Calculated properties

1. gas-phase reaction Sn(OMe)4 → SnH(OMe)3 + HCHO: PBE0-D3(BJ) (remark: not checked against measurements) activation enthalpy at 298 K (one step) 199.0 kJ/mol, activation entropy at 298 K and 1 bar (one step) -15 J/(mol K)
2. gas-phase reaction Ca(OEt)2 → Ca(OH)(OEt) + C2H4: ωB97M-V//PBE0-D3(BJ) (remark: not checked against measurements) activation enthalpy at 298 K (one step) 261.2 kJ/mol, Gibbs energy of activation at 298 K and 1 bar (one step) 260 kJ/mol, Gibbs energy of activation at 500 K and 1 bar (one step) 260 kJ/mol, Gibbs energy of activation at 700 K and 1 bar (one step) 260 kJ/mol
3. gas-phase reaction Ru(C2H5)Cp(CO) + cyclo[NHSiH2NHSiH2] → RuH(cyclo[NSiH2NHSiH2])(C2H5)Cp(CO), second reactant: a molecular model of a silazane ring of two Si; surface modeled: silicon nitride: ωB97M-V//ωB97X-D3(BJ) (remark: not checked against measurements; a structure keeps a stray imaginary mode) activation enthalpy at 298 K (from separated reactants, singlet path) 77.3 kJ/mol
4. gas-phase reaction Sn(OtBu)4 + HF → SnF(OtBu)3 + tBuOH: ωB97M(2)//PBE0-D3(BJ) (remark: not checked against measurements; the reactants first form a complex; the barrier from the reactants' complex may be much higher) activation enthalpy at 298 K (one step, from separated reactants) -18.7 kJ/mol
5. gas-phase reaction CH3NHCH2CH2N(CH3)CH3 → CH3NHCHCH2 + HN(CH3)2: CCSD(T)//PBE0-D3(BJ) (remark: the same calculation in ωB97M-V missed its lab check on main-group barriers) activation enthalpy at 298 K (one step) 260.1 kJ/mol
6. gas-phase reaction CoCp2 + Si(NH2)4 → Co(NHSi(NH2)3)Cp + CpH, second reactant: a molecular model of an amino group; surface modeled: silicon nitride: r2SCAN-D4//ωB97X-D3(BJ) (remark: not checked against measurements; the saddle lies below the separated products; another of the model's groups binds in the highest saddle, which may lie too low) activation enthalpy at 298 K (from separated reactants, doublet path) 101.0 kJ/mol
7. bimolecular gas-phase exchange ZnCl₂ + SiH₂Cl₂ → ZnHCl + SiHCl₃: CCSD(T)//ωB97X-D3(BJ) (remark: not checked against measurements; its basis overbinds saddles with such heavy atoms, so the barrier is probably too low) activation enthalpy at 298 K (from separated reactants, singlet path) 80.0 kJ/mol
8. gas-phase reaction Zn(iPr)2 + HF → Zn(iPr)F + C3H8: r2SCAN-D4//PBE0-D3(BJ) (remark: not checked against measurements; the barrier from the reactants' complex may be much higher) activation enthalpy at 298 K (one step, from separated reactants) 14.7 kJ/mol
9. the gas-phase reaction Ga(dmap)3 + H2O → Ga(OH)(dmap)2 + Hdmap, dmap: 1-dimethylamino-2-propoxo: ωB97M(2)//PBE0-D3(BJ) (remark: not checked against measurements; the barrier from the reactants' complex may be much higher) activation enthalpy at 298 K (one step, from separated reactants) 13.7 kJ/mol
10. gas-phase protolysis MoH2Cp2 + HCOOH → MoH2(HCOO)Cp + CpH: PW6B95-D3(BJ)//ωB97X-D3(BJ) (remark: the same calculation in ωB97M-V missed its lab check on activation energies; the saddle lies below the separated products) activation enthalpy at 298 K (from separated reactants, singlet path) 133.6 kJ/mol
11. the gas-phase oxidative addition IrCp(CO) + H2O → IrHCp(OH)(CO): r2SCAN-D4//ωB97X-D3(BJ) (remark: the same calculation in ωB97M-V missed its lab check on activation energies; strong spin-orbit coupling is left out) activation enthalpy at 298 K (from separated reactants, singlet path) -41.4 kJ/mol
12. gas-phase reaction Al(CH3)2Cl → Al(CH2)Cl + CH4: ωB97M(2)//PBE0-D3(BJ) (remark: the same calculation in ωB97M-V missed its lab check on main-group barriers) activation enthalpy at 298 K (one step) 344.7 kJ/mol
13. gas-phase reaction SnCl3(NiPr2) → SnHCl3 + iPrN=CMe2: r2SCAN-D4//PBE0-D3(BJ) (remark: not checked against measurements) activation enthalpy at 298 K (one step) 184.8 kJ/mol
14. abstraction reaction WO₂Cl₂ + H → WO₂Cl + HCl in the gas phase: PBE0-D3(BJ)//ωB97X-D3(BJ) (remark: the same calculation in ωB97M-V missed its lab check on activation energies; the saddle lies below the separated products; strong spin-orbit coupling is left out) activation enthalpy at 298 K (from separated reactants, doublet path) 12.4 kJ/mol
15. gas-phase reaction Ru(C6H6) + Si(OH)4 → RuH(OSi(OH)3)(C6H6), second reactant: a molecular model of a silanol, in a model with no Si-H; surface modeled: silica: PBE0-D3(BJ)//ωB97X-D3(BJ) (ωB97X-V for some structures) (remark: not checked against measurements; another of the model's groups binds in the highest saddle, which may lie too low) activation enthalpy at 298 K (from separated reactants, triplet path) 21.4 kJ/mol
16. the gas-phase abstraction TiBr4 + CH3 → TiBr3 + CH3Br: PBE0-D3(BJ)//ωB97X-D3(BJ) (remark: the same calculation in ωB97M-V missed its lab check on activation energies) activation enthalpy at 298 K (from separated reactants, doublet path) 16.3 kJ/mol
17. the gas-phase reaction Ga(nPr)Cl2 → GaHCl2 + propene: ωB97M(2)//PBE0-D3(BJ) (remark: the same calculation in ωB97M-V missed its lab check) activation enthalpy at 298 K (one step) 178.9 kJ/mol
18. gas-phase reaction Zn(C2H5)(acac) → ZnH(acac) + C2H4, acac: acetylacetonate: optB88-vdW//PBE0-D3(BJ) (remark: the same calculation in ωB97M-V missed its lab check on main-group barriers) activation enthalpy at 298 K (one step) 187.6 kJ/mol
19. protolytic elimination of HI from TiI₄ + H₂O₂ to form Ti(OOH)I₃ in the gas phase: PBE0-D3(BJ)//ωB97X-D3(BJ) (remark: the same calculation in ωB97M-V missed its lab check on activation energies) activation enthalpy at 298 K (from separated reactants, singlet path) 0.0 kJ/mol
20. the gas-phase reaction MoH2Cp2 + cyclo[OSiH2OSiH2OSiH2] → MoH(OSiH2OSiH2OSiH3)Cp2, second reactant: a molecular model of a siloxane ring of three Si; surface modeled: silica: ωB97M-V//ωB97X-D3(BJ) (remark: not checked against measurements; part of the path wasn't followed, so the barrier may be higher) activation enthalpy at 298 K (from separated reactants, singlet path) 199.3 kJ/mol
21. gas-phase reaction ZnCl(OtBu) → ZnCl(OH) + Me2C=CH2: CCSD(T)//PBE0-D3(BJ) (remark: not checked against measurements) activation enthalpy at 298 K (one step) 249.9 kJ/mol
22. the gas-phase ligand exchange SiH(CH3)3 + Zn(C2H5)2 → SiH(CH2CH3)(CH3)2 + Zn(C2H5)(CH3): r2SCAN-D4//ωB97X-D3(BJ) (remark: not checked against measurements) activation enthalpy at 298 K (from separated reactants, singlet path) 175.5 kJ/mol
23. gas-phase addition of SiH₄ to WOCl₄ to form WH(SiH₃O)Cl₄: r2SCAN-D4//ωB97X-D3(BJ) (remark: not checked against measurements) activation enthalpy at 298 K (from separated reactants, singlet path) 90.9 kJ/mol
24. gas-phase ligand exchange Cu(dmap)2 + AlH3 → CuH(dmap) + AlH2(dmap), dmap: 1-dimethylamino-2-propoxide: r2SCAN-D4//ωB97X-D3(BJ) (remark: not checked against measurements; the saddle lies below the separated products) activation enthalpy at 298 K (from separated reactants, doublet path) -180.1 kJ/mol